Calculated properties

According to DFT (PBEsol), a bismuth atom occupying a tin lattice site (BiSn) in AgCuNiSn [F4̄3m, no. 216] (1 in 8) has a substitution energy of 0.96 eV.
According to DFT (PBE), a mercury atom occupying an aluminum lattice site (HgAl) (next to 1 As and 3 P) in ordered AlP₀.₇₅As₀.₂₅ [Amm2, no. 38] (1 in 16) has a substitution energy of 2.40 eV.
According to DFT (PBE), a mercury atom occupying an indium lattice site (HgIn) in CoCuInSb [Pmn2₁, no. 31] (1 in 8) has a substitution energy of 0.63 eV.
According to DFT (PBEsol), a sulfur atom occupying a nitrogen lattice site (SN) (next to 6 Zr) in Hf₂Zr₂CN₃ [R3m, no. 160] (1 in 12) (remark: doubtful) has a substitution energy of 1.89 eV.
At the r2SCAN meta-GGA level, a nitrogen atom occupying a carbon lattice site (NC) in Zr₂CSn MAX phase (1 in 8) (remark: doubtful: it includes the strain energy of another functional's geometry) shows a substitution energy of -1.52 eV.
At the PBEsol+D3(BJ) level, a zinc atom occupying an aluminum lattice site (ZnAl) (site 3 of 4) in Al₄TeSeS₂ [P3m1, no. 156] (1 in 16) (remark: doubtful: it includes the strain energy of another functional's geometry) shows a substitution energy of 0.25 eV.
According to r²SCAN+D3(BJ)-ATM, Er substituting for Hf in TiHfO4 [F-43m] (1 in 4) (remark: doubtful) has a substitution energy of 3.01 eV.
According to DFT (PBEsol), a hafnium atom occupying a vanadium lattice site (Hf_V) (site 3 of 3) in Bi₃V₃N₈ [Pm, no. 6] (1 in 6) (remark: doubtful: it includes the strain energy of another functional's geometry) has a substitution energy of -0.64 eV.
According to DFT (PBE), a chlorine atom occupying an oxygen lattice site (ClO) (site 3 of 4) in SrCaIr₃O₈ [R3m, no. 160] (1 in 16) (remark: doubtful: it includes the strain energy of another functional's geometry) has a substitution energy of 1.97 eV.
At the PET-OMat-S+D3(BJ) (machine-learned potential) level, a silicon atom occupying a germanium lattice site (SiGe) (4-fold site) in cubic spinel trigermanium tetranitride (1 in 12) shows a substitution energy of -1.80 eV.
At the RPBE level, a lithium atom occupying a gold lattice site (LiAu) in W₂AuAl₅ [P4/mmm, no. 123] (1 in 4) (remark: doubtful: it includes the strain energy of another functional's geometry) shows a substitution energy of -0.48 eV.
According to r²SCAN+D3(BJ), a zinc atom occupying a lithium lattice site (ZnLi) in Li₂O (dilithium oxide) [Fm3̄m, no. 225] (1 in 16) (remark: doubtful: it includes the strain energy of another functional's geometry) has a substitution energy of 4.44 eV.